When the cubic PbTiO3 (110)/InGaO3 (11-20) interface is calculated with r2SCAN+rVV10, the work of separation W_sep is 1.36 J m⁻², the shortest nearest-neighbor distance across the interface is 1.94 Å and the interface dipole potential step ΔV is 0.0323 eV. We ran DFT (r2SCAN) on the (0 0 1) tetragonal YFe2Si2 surface in I4/mmm, tetragonal and found that its γ_surf is 1.99 J m⁻². When Ni(001) on TiO2(101) (anatase structure) is calculated with r2SCAN+rVV10, the interfacial spacing d is 1.52 Å. We ran r2SCAN+rVV10 on zircon-structured ScPO4 (100) covered by Pd (001) (remark: this method failed a lab check: a work of adhesion's change between two substrates) and found that its work of separation W_sep is 0.830 J m⁻², its W_ad (capped at 2γ_metal) is 0.832 J m⁻² and its wetting angle θ is 127 deg.